BiKCsF₆ (P3m1, trigonal); DFT (LDA) (remark: doubtful: it includes the strain energy of another functional's geometry); alloy formation enthalpy from the P3̄m1 parent compounds Cs₂BiF₆ and K₂BiF₆: 10.79 meV/atom